DFT results

[GGA-PBEsol] pristine Si(001)(2×1), band of the Si-H stretch of SiH2 bonded to C and Si (2 modes per cell) at the reacting site after the step SiH3CH3(g) → SiH2CH3* + H* (at the two atoms of one dimer (bare Si and bare Si)), slab model with a cell area of 2.4 nm² (remark: not checked against measurements; the product may have lower forms): infrared intensity I⊥ (per cell, field perpendicular to the surface plane) = 11 km/mol